First-principles data

When the aqueous-phase H₃PO₄ attack that cleaves the Hf–O bond of the Hf-silicate model cluster HfF₃-OSi(OH)₃ (3 additional explicit H₂O, etchant at 1 mol L⁻¹, path starting with binding of the new group at the metal center) is calculated with B3LYP-D4/C-PCM (remark: this method missed its lab check; rough, as its top isn't a saddle; the metal has fewer neighbors than in many solids, so may react far more easily than its film; the metal may hold too few waters; ωB97M-V's barriers on metals are below measured ones; forms with a further bridge, which can be much lower, were left out), the Gibbs free energy increase at 25 °C between the two points that define the ωB97M-V barrier is 58.5 kJ/mol. When the etch step *NbF + *F → NbF2(g) (the Nb is an adatom, and takes F from the terrace) on (110) surface of niobium carrying 3.3 F per nm² on the terrace (lateral cell area of 1.23 nm²) is calculated with RPBE//r²SCAN+rVV10 (remark: not checked against measurements), the ΔEr for forming the adsorbed products, before they desorb is 0.47 eV and the reaction energy to the most stable adsorbed product state found is -0.43 eV. We ran HSE06 on r²SCAN+rVV10 geometries on a freestanding Hf₀.₅Zr₀.₅O₂ membrane with (111) faces and 2 cation layers, derived from the polar oIII polymorph (Pca2_1) (4 H₂O adsorbed for every 45 Å² of each face, alternately stacked Hf and Zr planes, polar direction parallel to c) (remark: not checked against measurements; some molecules are loosely bound and turn easily; sensitive to the arrangement of H; the k-mesh can miss a band edge) and found that its electron affinity from the bulk CBM at the positive polar surface is 0.75 eV and its χ (bulk CBM, P⁻ surface) is 1.12 eV. We ran scalar-relativistic r²SCAN on a single gas-phase pair of neutral Al and Ti atoms (screened-to-unscreened ratio of the internuclear potential, for the lowest state found) (remark: not checked against measurements) and found that its φ(r = 0.45 Å) is 0.0948, its φ(r = 0.5 Å) is 0.0777, its φ(r = 0.6 Å) is 0.0548 and its φ(r = 0.7 Å) is 0.0412. When Y at the Al position in wurtzite AlN (neutral charge state, isotropic average) is calculated with PBEsol (partly with r²SCAN force constants) + T-matrix and Boltzmann transport (remark: the same calculation in r2SCAN missed its lab check), the lattice contribution to the thermal conductivity at 300 K with 1 × 10¹⁷ defects per cm³ is 311 W/m·K, the κ_lat(300 K) at a defect concentration of 1×10¹⁸ cm⁻³ is 297 W/m·K, the κph (T = 300 K, n_def = 1 × 10¹⁹ cm⁻³) is 238 W/m·K, the phononic thermal conductivity at 300 K with 1 × 10²⁰ defects per cubic centimeter is 123 W/m·K and the phonon thermal conductivity at 300 K and a defect density of 1 × 10²¹ cm⁻³ is 38.5 W/m·K. We ran r²SCAN on a Ga atom (bonded to 4 O; 2.81 Å from the defect) at interstitial H (charge -1; as H on metal; nearest metals In at 1.9 Å, In at 2.0 Å, Ga at 2.8 Å, In at 3.0 Å and In at 3.1 Å) in amorphous In-Ga-Zn oxide (In:Ga:Zn = 4:1:1) (remark: not checked against measurements; a learned potential made the glass; usually not the lowest form at this charge; without the cell's charged background, about 0.2 eV higher per unit of positive charge; with the core hole its sign may differ) and found that its initial-state Ga 1s core-level binding energy shift relative to the Ga average in the defect-free film is -0.19 eV and its Ga 1s binding energy shift without final-state effects, relative to the same atom in the absence of the defect is -0.08 eV. We ran GGA-PBEsol on Hf-doped wurtzite GaN with Hf on 18.8% of cation sites and charge-compensating vacancies on 6.25% of cation sites (σ = 0, monodomain, single SQS configuration, Ga₃₆Hf₉N₄₈) (remark: not checked against measurements) and found that its piezoelectric constant e31 is -0.41 C m⁻², its piezoelectric constant e15 is -0.28 C m⁻² and its effective piezoelectric stress coefficient e31,f of a clamped film is -0.97 C m⁻². When a Zn-on-Ga antisite defect in InGaZnO₄ (space group P2/m, #10) (Ga and Zn ordered in rows, charge +1, spin 1, about Cs symmetry, nucleus: O with 1 Ga at 1.93 Å and 2 Zn at 2.05 to 2.08 Å, with the most spin, mean of 2 alike) is calculated with PBEsol on HSE06 geometries, the isotropic ¹⁷O hyperfine constant A_iso is -8.31 MHz, the uniaxial hyperfine constant b of the oxygen-17 nucleus (A∥ = a + 2b) is -24.0 MHz, the ¹⁷O quadrupole coupling constant is -2.41 MHz and the atomic spin population (Voronoi partitioning) is 0.348 electrons. We ran r²SCAN on F on O's site next to Hf on Si's site in alpha-quartz SiO2 (space group P3221) (charge +1) and found that its q_Bader(O) for one atom 3.7 Å from the defect center is -1.60 e, its mean Bader charge on 3 O atoms at 3.8 Å from the defect centre is -1.61 e, its mean Bader charge on 2 O atoms at 4.2 Å from the defect centre is -1.61 e, its q_Bader(Si) for one atom 4.5 Å from the defect center is 3.21 e, its q_Bader(Si) for one atom 4.6 Å from the defect center is 3.22 e and its q_Bader(Si) for one atom 4.7 Å from the defect center is 3.23 e. When gaseous MgH(NMe2) (name: (dimethylamido)hydridomagnesium) is calculated with ωB97M-V without VV10//ωB97X-D3(BJ) (remark: not checked against measurements), the mean electronic polarisability at zero frequency is 9.76 Å3. We ran ωB97M-V/SMD//B3LYP-D4 with no outer waters on [Cr(HO₂)₂(H₂O)₄]+ (solvent: water) (octahedral, quartet, ligand bound by 2 O, protonated at O ×2; ligand, in any protonation state: peroxide) and found that its Cr–O(ligand) Wiberg bond index is 0.59, its Cr–Ow Wiberg bond index (min) is 0.26 and its maximum Cr–OH₂ Wiberg bond index is 0.31. We ran optB88-vdW//rev-vdW-DF2 on the reaction RhO(EtCp)* → Rh(EtCp)* + O* on Rh(111) (remark: the same calculation in rev-vdW-DF2 missed its lab check) and found that its Ea from the adsorbed reactant is 0.14 eV. When the Al self-interstitial in Al₂Ca (space group Fd-3m, #227) is calculated with PBEsol + defect scattering theory (remark: not checked against measurements; a host atom left its site as it relaxed), the specific residual resistivity (dilute limit) is 12.5 μΩ cm per at.%. We ran r²SCAN+rVV10 on Zr(NMe2)4 adsorbed on fluorinated monoclinic HfO2(-111), with 18.3 F per nm² (molecularly adsorbed at 0.76 per nm²) (remark: the surface is metastable, as it has a lower form; a bond of the surface opens) and found that its shortest adsorbate–surface Zr–F distance is 2.26 angstrom, its shortest adsorbate–surface N–Hf distance is 2.19 angstrom, its largest change in Zr–N bond distance upon adsorption is 0.351 angstrom, its largest change in C–N bond distance upon adsorption is 0.038 angstrom and its largest change in C–H bond distance upon adsorption is -0.013 angstrom. We ran ωB97X-D3(BJ) on the activated complex of the insertion SnCl₄(g) + SiCl₂(g) → Sn(SiCl₃)Cl₃(g) (along the singlet reaction coordinate) and found that its imag. freq. (abs. value) is 69 1/cm and its Hirshfeld charge of the first reactant fragment is -0.14 e. We ran r²SCAN+rVV10 on monoclinic Hf₀.₅Zr₀.₅O₂, space group P21/c, doped with aluminum (6.25% of cation sites) and containing 1.56% compensating oxygen vacancies (in-plane lattice fixed to the polar phase's (001) plane at -3% biaxial strain, most stable orientation of this phase, one Hf₁₅Zr₁₅Al₂O₆₃ special quasirandom structure) (remark: not checked against measurements) and found that its pseudocubic lattice parameter, shortest axis is 4.868 angstrom, its bpc (apc ≤ bpc ≤ cpc) is 5.083 angstrom and its longest pseudocubic lattice parameter is 5.388 angstrom. We ran harmonic transition-state theory on RPBE//rev-vdW-DF2 on the reaction SiClI3* → SiClI2* + I* on Si-terminated ZrSi2(021) (axes c < a < b) (remark: the path may rise further; only an estimate, as no saddle converged; the reactant is unbound in this method, so this means little) and found that its base-10 logarithm of the forward reaction rate constant in s⁻¹ at 200 °C is 13.0, its base-10 logarithm of the forward reaction rate constant in s⁻¹ at 300 °C is 13.1 and its base-10 logarithm of the forward reaction rate constant in s⁻¹ at 400 °C is 13.1. We ran BEEF-vdW on rescaled rev-vdW-DF2 geometries on nickel incorporated at one Al lattice site 5.3 Å beneath the Al₃Ta(110) surface (Al-terminated) (remark: the same calculation in rev-vdW-DF2 missed its lab check on pure metals) and found that its energy change on replacing one Al with Ni (solid Al and ferromagnetic solid Ni reservoirs) is 0.21 eV. We ran harmonic transition-state theory on r²SCAN+rVV10//rev-vdW-DF2 on the reaction C2H2* → 2 CH* on Ru(0001) precovered with 3.9 O per nm² (1.02 nm² cell) (remark: the same calculation in rev-vdW-DF2 missed its lab check on clean surfaces' barriers) and found that its base-10 logarithm of the forward reaction rate constant in s⁻¹ at 200 °C is 3.1, its base-10 logarithm of the forward reaction rate constant in s⁻¹ at 300 °C is 4.8, its base-10 logarithm of the forward reaction rate constant in s⁻¹ at 400 °C is 6.0 and its base-10 logarithm of the per-site reverse rate constant in s⁻¹ at 300 °C and unit coverages is 5.0. When a Pd-on-Al antisite defect in Pd₂Al₃ (space group P-3m1, #164) (Al site, Wyckoff position 2d) is calculated with r²SCAN + defect scattering theory (remark: not checked against measurements), the direction-averaged residual resistivity per atomic percent in the dilute limit is 11.3 μΩ cm per at.%, the specific residual resistivity along the a axis (dilute limit) is 8.72 μΩ cm per at.% and the c-axis residual resistivity per atomic percent in the dilute limit is 16.4 μΩ cm per at.%. When bilayer SnSe₂ (antiparallel, AbC AcB stacking) (with +2% biaxial strain applied, stacking notation starts at the bottom, capitals mark anions) is calculated with LDA (remark: not checked against measurements), the interlayer distance between facing atomic planes is 2.611 angstrom, the potential step (top vacuum minus bottom vacuum) is 49.7 mV, the rigid-layer shear mode frequency is 23.2 1/cm, the out-of-plane rigid-layer mode frequency is 33.3 1/cm and the mean on-site electrostatic potential of the top layer with respect to that of the bottom layer is 55.9 mV. When an O atom (bonded to 3 In and 1 Ga at 1.88 to 2.42 Å) in a-In–Ga–Zn–O with cation ratio In:Ga:Zn = 3:1:2 (melt-quench model no. 6, without defects) is calculated with r²SCAN with semicore states (remark: such values missed their lab check; a learned potential made the glass), the ¹⁷O quadrupolar coupling constant C_Q is 2.79 MHz. We ran r²SCAN+rVV10 on Sn-substituted Pca2₁ HfO₂, 6.25% of cation sites ((111) film, +2% biaxial strain, one Hf₃₀Sn₂O₆₄ SQS) and found that its cell volume per cation is 33.92 Å3, its mean polar shift of the anions from ideal fluorite positions is 0.251 angstrom and its σin-plane, mean (+ tensile, − compressive) is 6.2 GPa. When the gas-phase dissociative ionization e⁻ + MnCp → Mn + Cp⁺ + 2 e⁻ is calculated with ωB97M-V//ωB97X-D3(BJ) (remark: not checked against measurements; unsure, as CCSD(T) disagrees), the thermochemical threshold Eth(0 K) is 10.50 eV.